First-principles data

At the r²SCAN+rVV10 level, interstitial Fe in gamma-InSe (R3m) shows a Q_Bader(Fe), q = +2 of 1.06 e, a Q_Bader(Fe), q = +1 of 0.77 e and a Q_Bader(Fe), q = 0 of 0.00 e.